amorphous InGaZnO4, O atom (bonded to 2 In and 1 Zn; 2.48 Å from the defect) at an O vacancy holding two H (charge +2; as one H on metal and a hydroxyl; the missing O was bonded to 2 In and 1 Ga; nearest metals Ga at 1.8 Å, In at 2.1 Å, In at 3.0 Å, Ga at 3.7 Å and Ga at 3.7 Å) by HSE06 on r²SCAN geometries (remark: such values missed their lab check; a learned potential made the glass) => ¹⁷O quadrupolar coupling constant C_Q 4.14 MHz
amorphous In-Ga-Zn oxide (In:Ga:Zn = 2:1:2), O atom (neighbours Ga at 1.84 Å (which has 5 O), Zn at 1.91 Å (4 O), In at 2.13 Å (5 O); 2.62 Å from the defect) at interstitial H (charge -1; as H on metal; nearest metals Zn at 1.8 Å, In at 1.9 Å, Zn at 2.4 Å, In at 3.3 Å and Zn at 3.4 Å) by HSE06 on r²SCAN geometries (remark: such values missed their lab check; a learned potential made the glass; usually not the lowest form at this charge) => ¹⁷O quadrupolar coupling constant C_Q 4.25 MHz, quadrupolar asymmetry 0.78
a-In-Zn-O (cation ratio In:Zn = 5:1), O atom (bonded to 3 In and 1 Zn; 3.19 Å from the defect) at interstitial H (charge -1; as a hydroxyl; nearest metals Zn at 2.1 Å, In at 2.5 Å, In at 2.5 Å, In at 2.6 Å and In at 3.2 Å) by HSE06 on r²SCAN geometries (remark: such values missed their lab check; a learned potential made the glass; it may ionize in a larger cell; metals trap two of the electrons, and in HSE06 such forms are almost never as stable as charge +1) => ¹⁷O quadrupolar coupling constant C_Q -1.91 MHz
amorphous Ga2O3, O atom (bonded to 3 Ga; 3.36 Å from the defect) at an O vacancy holding one H (charge -1; as H on metal; the missing O was bonded to 4 Ga; nearest metals Ga at 1.9 Å, Ga at 2.1 Å, Ga at 2.2 Å, Ga at 2.3 Å and Ga at 3.2 Å) by LAK on r²SCAN geometries (remark: such values missed their lab check; a learned potential made the glass; metals trap two of the electrons, and in HSE06 such forms are almost never as stable as charge +1) => ¹⁷O quadrupolar coupling constant C_Q 5.20 MHz
a-InGaZnO (In:Ga:Zn = 3:1:1), O atom (bonded to 2 In and 2 Zn at 2.01 to 2.15 Å), quenched structure 2, no defects by LAK on r²SCAN geometries (remark: such values missed their lab check; a learned potential made the glass) => ¹⁷O quadrupolar coupling constant C_Q 2.28 MHz
a-In-Ga-O (cation ratio In:Ga = 1:5), O atom (bonded to 3 Ga at 1.81 to 2.04 Å), quenched structure 2, no defects by HSE06 on r²SCAN geometries (remark: such values missed their lab check; a learned potential made the glass) => ¹⁷O quadrupolar coupling constant C_Q 5.02 MHz
amorphous Ga-Zn oxide (Ga:Zn = 1:5), O atom (bonded to 4 Zn; 2.95 Å from the defect) at an O vacancy holding one H (charge -1; as H on metal; the missing O was bonded to 4 Zn; nearest metals Zn at 1.4 Å, Zn at 1.6 Å, Zn at 1.8 Å, Zn at 2.2 Å and Zn at 3.6 Å) by r²SCAN (remark: such values missed their lab check; a learned potential made the glass; metals trap two of the electrons, and in HSE06 such forms are almost never as stable as charge +1) => ¹⁷O quadrupolar coupling constant C_Q -1.82 MHz, quadrupolar asymmetry 0.85
a-In-Ga-O (cation ratio In:Ga = 1:1), O atom (bonded to 2 In and 1 Ga at 1.87 to 2.09 Å), quenched structure 3, no defects by LAK on r²SCAN geometries (remark: such values missed their lab check; a learned potential made the glass) => ¹⁷O quadrupolar coupling constant C_Q 2.85 MHz
a-In-Zn-O (cation ratio In:Zn = 1:3), O atom (bonded to 1 In and 3 Zn at 1.89 to 2.14 Å), quenched structure 1, no defects by LAK on r²SCAN geometries (remark: such values missed their lab check; a learned potential made the glass) => ¹⁷O quadrupolar coupling constant C_Q 1.86 MHz
a-InGaZnO (In:Ga:Zn = 2:1:1), O atom (neighbours Zn at 1.92 Å (which has 3 O), In at 2.10 Å (5 O), In at 2.12 Å (6 O); 2.68 Å from the defect) at interstitial H (charge -1; as H on metal; nearest metals Zn at 1.7 Å, Zn at 1.7 Å, In at 2.5 Å, Ga at 3.0 Å and Zn at 3.2 Å) by HSE06 on r²SCAN geometries (remark: such values missed their lab check; a learned potential made the glass; usually not the lowest form at this charge) => ¹⁷O quadrupolar coupling constant C_Q 4.99 MHz, quadrupolar asymmetry 0.52
a-In-Zn-O (cation ratio In:Zn = 1:1), O atom (neighbours Zn at 1.98 Å (which has 4 O), Zn at 2.00 Å (4 O), Zn at 2.06 Å (4 O), In at 2.17 Å (5 O); 2.73 Å from the defect) at an O vacancy (charge 0; the missing O was bonded to 3 In; nearest metals In at 1.8 Å, In at 1.9 Å, In at 2.7 Å, Zn at 3.0 Å and Zn at 3.3 Å) by HSE06 on r²SCAN geometries (remark: such values missed their lab check; a learned potential made the glass) => ¹⁷O quadrupolar coupling constant C_Q -2.24 MHz, quadrupolar asymmetry 0.67
a-In-Ga-O (cation ratio In:Ga = 1:2), O atom (bonded to 2 In and 2 Ga; 3.62 Å from the defect) at interstitial H (charge +1; as a hydroxyl; nearest metals Ga at 2.3 Å, In at 2.5 Å, Ga at 2.7 Å, Ga at 2.8 Å and In at 3.1 Å) by r²SCAN (remark: such values missed their lab check; a learned potential made the glass) => ¹⁷O quadrupolar coupling constant C_Q 2.57 MHz, quadrupolar asymmetry 0.76
a-InGaZnO (In:Ga:Zn = 2:2:1), O atom (of a hydroxyl; neighbours In at 2.23 Å (which has 6 O), In at 2.25 Å (6 O); H at 0.986 Å; 0.99 Å from the defect) at interstitial H (charge -1; as a hydroxyl; nearest metals Ga at 2.3 Å, In at 2.6 Å, In at 2.7 Å, Ga at 2.7 Å and In at 2.9 Å) by HSE06 on r²SCAN geometries (remark: such values missed their lab check; a learned potential made the glass; the structure isn't a minimum in HSE06; metals trap two of the electrons, and in HSE06 such forms are almost never as stable as charge +1) => ¹⁷O quadrupolar coupling constant C_Q -4.97 MHz, quadrupolar asymmetry 0.29
a-In-Zn-O (cation ratio In:Zn = 2:1), O atom (bonded to 3 In and 1 Zn at 1.96 to 2.41 Å), quenched structure 1, no defects by LAK on r²SCAN geometries (remark: such values missed their lab check; a learned potential made the glass) => ¹⁷O quadrupolar coupling constant C_Q 3.10 MHz
amorphous In-Ga-Zn oxide (In:Ga:Zn = 1:3:2), O atom (bonded to 2 Ga and 1 Zn at 1.84 to 2.01 Å), defect-free, quenched sample 1 by r²SCAN with semicore states (remark: such values missed their lab check; a learned potential made the glass) => ¹⁷O quadrupolar coupling constant C_Q 6.25 MHz
amorphous In-Ga oxide (In:Ga = 3:1), O atom (bonded to 1 In and 2 Ga; 3.04 Å from the defect) at an O vacancy (charge 0; the missing O was bonded to 1 In and 2 Ga; nearest metals Ga at 1.6 Å, Ga at 1.9 Å, In at 2.0 Å, Ga at 3.2 Å and In at 3.2 Å) by HSE06 on r²SCAN geometries (remark: such values missed their lab check; a learned potential made the glass) => ¹⁷O quadrupolar coupling constant C_Q 4.52 MHz